compound  space group  functional  result
BaCu₅In₂  Immm  DFT (r2SCAN)  Ba 5p PDOS per atom integrated over occupied states 6.0; occupied Ba 5p band center relative to the Fermi level -13.34 eV; Cu 3d PDOS per atom integrated over occupied states 9.8; occupied Cu 3d band center relative to the Fermi level -2.90 eV; In 5s PDOS per atom integrated over occupied states 1.5; occupied In 5s band center relative to the Fermi level -5.36 eV
TeSeO₄  Cc  DFT (r2SCAN)  Te 5s PDOS per atom integrated over occupied states 1.5; occupied Te 5s band center relative to the valence band maximum -8.49 eV; Te 5p PDOS per atom integrated over occupied states 1.8; occupied Te 5p band center relative to the valence band maximum -4.96 eV; Se 4p PDOS per atom integrated over occupied states 2.1; occupied Se 4p band center relative to the valence band maximum -5.13 eV
La₂Ni₁₅Ag₂  R3̄m  DFT (r2SCAN)  Ag 4d PDOS per atom integrated over occupied states 9.8; occupied Ag 4d band center relative to the Fermi level -5.45 eV
AgGeTe₃  Cc  r2SCAN+rVV10  Ag 4d PDOS per atom integrated over occupied states 9.9; occupied Ag 4d band center relative to the valence band maximum -3.84 eV; Ge 4s PDOS per atom integrated over occupied states 1.4; occupied Ge 4s band center relative to the valence band maximum -9.34 eV; Ge 4p PDOS per atom integrated over occupied states 2.5; Te 5s PDOS per atom integrated over occupied states 1.8
Pd₃IrSe₈  R3̄m  r2SCAN+rVV10  Pd 4d PDOS per atom integrated over occupied states 8.7; occupied Pd 4d band center relative to the Fermi level -3.94 eV; Ir 5d PDOS per atom integrated over occupied states 7.6; occupied Ir 5d band center relative to the Fermi level -2.82 eV; Se 4p PDOS per atom integrated over occupied states 4.3; occupied Se 4p band center relative to the Fermi level -3.21 eV
6H-Ba₄Sb₂O₉  -  DFT (r2SCAN)  Ba 5p PDOS per atom integrated over occupied states 5.9; occupied Ba 5p band center relative to the valence band maximum -10.77 eV; Sb 5s PDOS per atom integrated over occupied states 0.7; occupied Sb 5s band center relative to the valence band maximum -6.93 eV; Sb 5p PDOS per atom integrated over occupied states 1.1; occupied Sb 5p band center relative to the valence band maximum -3.69 eV
Y₂N  P3̄m1  r2SCAN+rVV10  Y 4d PDOS per atom integrated over occupied states 1.8; occupied Y 4d band center relative to the Fermi level -2.08 eV; N 2p PDOS per atom integrated over occupied states 4.1; occupied N 2p band center relative to the Fermi level -3.79 eV
InSnO₂F  P4mm  r2SCAN+rVV10  Sn 5p PDOS per atom integrated over occupied states 1.1; occupied Sn 5p band center relative to the valence band maximum -2.80 eV; O 2p PDOS per atom integrated over occupied states 4.9; occupied O 2p band center relative to the valence band maximum -3.32 eV; F 2p PDOS per atom integrated over occupied states 5.6; occupied F 2p band center relative to the valence band maximum -4.43 eV
Ti₃Si  Pmmn  DFT (r2SCAN)  Ti 3d PDOS per atom integrated over occupied states 3.0; occupied Ti 3d band center relative to the Fermi level -1.52 eV; Si 3p PDOS per atom integrated over occupied states 3.2; occupied Si 3p band center relative to the Fermi level -3.41 eV
Eu₂VMoO₆  P1̄  r2SCAN+U  Eu 5d PDOS per atom integrated over occupied states 1.0; occupied Eu 5d band center relative to the Fermi level -4.88 eV; Eu 4f PDOS per atom integrated over occupied states 6.6; occupied Eu 4f band center relative to the Fermi level -0.62 eV; V 3d PDOS per atom integrated over occupied states 3.1; occupied V 3d band center relative to the Fermi level -3.00 eV
MnCo2GaN  P4/mmm  DFT (r2SCAN)  Mn 3d PDOS per atom integrated over occupied states 5.6; occupied Mn 3d band center relative to the Fermi level -3.00 eV; Co 3d PDOS per atom integrated over occupied states 7.8; occupied Co 3d band center relative to the Fermi level -2.20 eV; Ga 4s PDOS per atom integrated over occupied states 1.3; occupied Ga 4s band center relative to the Fermi level -7.91 eV
Zr2IrSi2  C2/m  DFT (r2SCAN)  Zr 4d PDOS per atom integrated over occupied states 3.1; occupied Zr 4d band center relative to the Fermi level -2.39 eV; Ir 5d PDOS per atom integrated over occupied states 8.1; occupied Ir 5d band center relative to the Fermi level -3.72 eV; Si 3p PDOS per atom integrated over occupied states 2.9; occupied Si 3p band center relative to the Fermi level -3.93 eV
La₂Rh₃Bi₂  I2₁3  DFT (r2SCAN)  Bi 6s PDOS per atom integrated over occupied states 1.7; occupied Bi 6s band center relative to the Fermi level -11.10 eV; Bi 6p PDOS per atom integrated over occupied states 3.4; occupied Bi 6p band center relative to the Fermi level -2.72 eV
LaMg5Sb4  P-3m1  r2SCAN+rVV10  La 5d PDOS per atom integrated over occupied states 2.3; occupied La 5d band center relative to the Fermi level -2.85 eV; La 4f PDOS per atom integrated over occupied states 0.2; occupied La 4f band center relative to the Fermi level -2.26 eV; Sb 5s PDOS per atom integrated over occupied states 1.7; occupied Sb 5s band center relative to the Fermi level -10.28 eV
PdCu₂Ga₂  C2/m  DFT (r2SCAN)  Ga 4p PDOS per atom integrated over occupied states 2.4; occupied Ga 4p band center relative to the Fermi level -4.25 eV
La₂O₂(SO₄)  C2/c  DFT (r2SCAN)  La 5d PDOS per atom integrated over occupied states 1.1; occupied La 5d band center relative to the valence band maximum -1.87 eV; La 4f PDOS per atom integrated over occupied states 0.2; occupied La 4f band center relative to the valence band maximum -0.91 eV; S 3p PDOS per atom integrated over occupied states 1.2; occupied S 3p band center relative to the valence band maximum -6.68 eV
YAuGe  P6₃mc  DFT (r2SCAN)  Y 4d PDOS per atom integrated over occupied states 2.1; occupied Y 4d band center relative to the Fermi level -3.61 eV; Au 5d PDOS per atom integrated over occupied states 9.5; occupied Au 5d band center relative to the Fermi level -6.00 eV; Ge 4s PDOS per atom integrated over occupied states 1.4; occupied Ge 4s band center relative to the Fermi level -9.65 eV
Y₃Mg₃RhPtCu  P6̄  DFT (r2SCAN)  Y 4d PDOS per atom integrated over occupied states 2.2; occupied Y 4d band center relative to the Fermi level -2.17 eV; Rh 4d PDOS per atom integrated over occupied states 8.6; occupied Rh 4d band center relative to the Fermi level -2.36 eV; Pt 5d PDOS per atom integrated over occupied states 9.1; occupied Pt 5d band center relative to the Fermi level -3.53 eV
Nb  Fddd  DFT (r2SCAN)  Nb 4d PDOS per atom integrated over occupied states 4.2; occupied Nb 4d band center relative to the Fermi level -1.83 eV
PaPuP₂  R3̄m  DFT (r2SCAN)  Pa 6d PDOS per atom integrated over occupied states 3.0; Pa 5f PDOS per atom integrated over occupied states 1.6; occupied Pa 5f band center relative to the Fermi level -1.41 eV; Pu 6d PDOS per atom integrated over occupied states 2.4; Pu 5f PDOS per atom integrated over occupied states 5.3; occupied Pu 5f band center relative to the Fermi level -1.17 eV
BaMgSi  Pnma  DFT (r2SCAN)  Ba 5p PDOS per atom integrated over occupied states 6.0; occupied Ba 5p band center relative to the valence band maximum -13.80 eV; Si 3p PDOS per atom integrated over occupied states 4.4; occupied Si 3p band center relative to the valence band maximum -1.53 eV
C₆H₉NO₅S  P2₁  r2SCAN+rVV10  N 2p PDOS per atom integrated over occupied states 3.9; occupied N 2p band center relative to the valence band maximum -7.76 eV; S 3p PDOS per atom integrated over occupied states 1.3; occupied S 3p band center relative to the valence band maximum -7.00 eV
Ba₆In₂O  P2₁/c  DFT (r2SCAN)  Ba 5p PDOS per atom integrated over occupied states 5.9; occupied Ba 5p band center relative to the Fermi level -14.28 eV; In 5s PDOS per atom integrated over occupied states 1.7; occupied In 5s band center relative to the Fermi level -4.67 eV; In 5p PDOS per atom integrated over occupied states 3.4; occupied In 5p band center relative to the Fermi level -0.56 eV
Ba₆PI₃Br₂  C2/m  r2SCAN+rVV10  Br 4p PDOS per atom integrated over occupied states 5.7; occupied Br 4p band center relative to the Fermi level -6.43 eV
C₅H₁₃KN₂O₉P₂  P1̄  r2SCAN+rVV10  O 2p PDOS per atom integrated over occupied states 5.0; occupied O 2p band center relative to the valence band maximum -3.11 eV; N 2p PDOS per atom integrated over occupied states 3.4; occupied N 2p band center relative to the valence band maximum -6.22 eV; H 1s PDOS per atom integrated over occupied states 0.5; occupied H 1s band center relative to the valence band maximum -6.78 eV
HfTiCSb  P-3m1  DFT (r2SCAN)  Hf 5d PDOS per atom integrated over occupied states 3.0; Ti 3d PDOS per atom integrated over occupied states 2.9; occupied Ti 3d band center relative to the Fermi level -2.38 eV; C 2p PDOS per atom integrated over occupied states 3.4; occupied C 2p band center relative to the Fermi level -3.64 eV; Sb 5s PDOS per atom integrated over occupied states 1.6
C₆H₆Br₂O₃  C2/c  r2SCAN+rVV10  C 2p PDOS per atom integrated over occupied states 2.6; occupied C 2p band center relative to the valence band maximum -5.57 eV; H 1s PDOS per atom integrated over occupied states 0.5; occupied H 1s band center relative to the valence band maximum -7.79 eV; O 2p PDOS per atom integrated over occupied states 4.8; occupied O 2p band center relative to the valence band maximum -5.77 eV
K₂Cu₃MgF₁₂  R3̄m  DFT (r2SCAN)  K 3p PDOS per atom integrated over occupied states 6.0; occupied K 3p band center relative to the Fermi level -12.33 eV; Cu 3d PDOS per atom integrated over occupied states 8.8; occupied Cu 3d band center relative to the Fermi level -3.98 eV; F 2p PDOS per atom integrated over occupied states 5.7; occupied F 2p band center relative to the Fermi level -3.90 eV
MgTlP  R3̄m  r2SCAN+rVV10  Tl 6s PDOS per atom integrated over occupied states 1.7; occupied Tl 6s band center relative to the Fermi level -5.78 eV; Tl 6p PDOS per atom integrated over occupied states 1.3; P 3p PDOS per atom integrated over occupied states 4.5; occupied P 3p band center relative to the Fermi level -2.79 eV
Ag₃ZnGa₂  Pmmn  DFT (r2SCAN)  Ga 4p PDOS per atom integrated over occupied states 2.5; occupied Ga 4p band center relative to the Fermi level -3.84 eV
Ba₂Au₄Zn₃Sn  P4̄m2  DFT (r2SCAN)  Ba 5p PDOS per atom integrated over occupied states 6.0; occupied Ba 5p band center relative to the Fermi level -13.75 eV; Au 5d PDOS per atom integrated over occupied states 9.8; occupied Au 5d band center relative to the Fermi level -4.74 eV; Zn 3d PDOS per atom integrated over occupied states 10; occupied Zn 3d band center relative to the Fermi level -7.48 eV
Fe5Co3  Immm  DFT (r2SCAN)  Fe 3d PDOS per atom integrated over occupied states 6.7; occupied Fe 3d band center relative to the Fermi level -3.07 eV; Co 3d PDOS per atom integrated over occupied states 7.8; occupied Co 3d band center relative to the Fermi level -2.86 eV